First-principles data

formula & symmetry & system & method & remark & result \\
\hline
PbSbVO5 & P-1 & - & PBE+U & - & net magnetic moment μ 0.00 μB per atom \\
MoO3 & Ama2 & - & PBE & doubtful & electron effective mass 0.89 m0 \\
SnGeSi$_{2}$Se$_{8}$ & No. 44 & - & SevenNet-l3i5 (machine-learned potential) & - & formation enthalpy -0.10 eV per atom \\
HgBr & No. 139 & -0.8% uniaxial strain parallel to [100] & rev-vdW-DF2 & - & strain energy 0.028 meV atom⁻¹; uniaxial stress (tension positive) -0.028 GPa \\